Relaxed structures from a DFT study of an extra Cl atom in amorphous WSi2

They can include metastable forms, forms that only their symmetry keeps from distorting, and reference structures, such as a clean host or a free molecule. Many lattices were held, and may come from another functional. Learned potentials proposed many of the starting structures, and made any amorphous part.

A cell of the glass with one added Cl atom (1 Cl, 72 Si and 36 W atoms), relaxed in r2SCAN:
109
Lattice="11.4671 0.0241 0.0447 0.0233 11.587 -0.0918 0.0459 -0.0916 11.9189" pbc="T T T"
Si 7.751 7.175 0.149
W 7.487 4.009 0.274
Si 4.024 10.088 0.269
Si 5.299 2.5 0.435
W 10.307 3.229 0.677
Si 0.138 5.525 0.739
Si 5.456 7.307 0.733
Si 3.426 0.883 0.779
Si 0.658 10.66 0.792
W 4.559 4.862 1.12
Si 7.873 1.741 1.188
Si 0.454 7.912 1.176
W 5.762 0.175 1.531
W 1.117 1.569 1.511
Si 2.388 3.665 1.678
Si 2.748 8.418 1.744
Si 9.285 5.31 1.83
Si 7.497 9.694 1.827
W 9.354 7.881 2.017
Si 9.825 10.537 2.144
Si 10.192 1.357 2.387
W 1.92 6.131 2.427
W 6.95 6.084 2.447
W 5.122 9.168 2.526
Si 6.182 3.798 2.649
Si 4.379 6.818 2.922
W 11.433 4.079 3.038
W 8.576 3.189 3.115
W 4.162 2.258 3.176
Si 1.04 11.525 3.18
W 0.298 9.191 3.253
Si 6.7 1.532 3.381
Si 10.744 6.527 3.492
Si 3.674 4.552 3.604
Si 7.388 8.166 3.73
Si 2.803 9.866 3.707
Si 4.839 11.394 3.849
Si 1.738 2.44 3.864
W 7.374 10.813 4.141
Si 9.501 9.24 4.325
Si 8.329 5.403 4.574
Si 8.924 1.158 4.713
Si 5.821 5.599 4.75
Si 1.418 4.873 4.816
Si 1.01 7.22 4.875
Si 4.431 8.573 4.851
W 2.663 0.411 5.094
Si 5.86 3.169 5.147
Si 10.465 3.067 5.156
W 3.426 6.398 5.244
Si 0.294 10.909 5.462
W 10.522 5.604 5.786
Si 6.706 0.966 5.866
Si 6.795 9.102 5.883
W 2.024 9.08 6.033
Si 3.945 2.258 6.135
W 8.199 3.276 6.225
Si 1.091 1.976 6.262
Si 9.325 8.032 6.302
Si 8.648 10.732 6.39
Si 3.106 4.355 6.625
W 7.262 6.523 6.587
Si 3.861 10.804 6.811
W 10.31 1.01 6.88
Si 0.826 4.334 7.104
Si 11.497 7.472 7.264
W 4.918 8.516 7.277
Si 4.772 6.015 7.496
Si 2.711 7.282 7.628
Si 8.941 5.102 7.719
W 1.623 -0.002 7.778
W 10.752 9.843 7.758
W 5.792 2.045 7.917
Si 8.152 1.431 8.13
Si 6.707 4.451 8.11
W 7.804 9.143 8.198
Si 6.133 11.105 8.176
Si 10.001 3.029 8.536
Si 1.548 9.265 8.66
W 1.029 2.529 8.77
Si 3.435 1.438 8.888
W 2.542 5.183 8.926
W 10.978 5.452 8.912
Si 9.812 7.876 9.066
Si 8.956 11.133 9.24
Si 4.513 3.761 9.317
Si 11.183 0.404 9.37
Si 6.126 7.767 9.4
Si 4.733 9.68 9.581
W 7.918 6.16 9.676
Si 2.744 10.913 9.95
Si 6.671 2.373 10.293
Si 1.065 6.698 10.256
Si 11.073 9.636 10.397
Cl 3.61 7.148 10.49
W 5.082 0.46 10.553
Si 9.007 2.33 10.651
Si 0.525 4.062 10.717
Si 5.888 5.05 10.74
Si 9.62 4.894 11.002
Si 0.509 1.784 11.095
W 2.866 2.821 11.082
W 1.87 8.886 11.224
Si 7.471 -0.025 11.412
W 10.341 7.296 11.375
W 6.372 9.346 11.494
W 10.043 0.213 11.693
Si 2.495 5.21 11.729
Si 8.973 9.425 11.78
